Crystal  Space group  System  Functional  ΔH_f [eV/atom]
Y2Au6In  I4/mmm  -  r2SCAN  -0.65
Ti2Tl2O7  P43212, no. 96  -  r2SCAN  -2.12
HgBa2Te3  Pnma, no. 62  -  r2SCAN  -1.47
SnCu2BaTe2Se2  P3121, no. 152  treated as non-magnetic  r2SCAN+rVV10  -0.72